Calculated properties

Formula & Symmetry & Functional & Total magnetic moment per atom [μ_B/atom] \\
\hline
intermetallic VCo2Pt6 & Fmmm & DFT-r2SCAN & 0.43 \\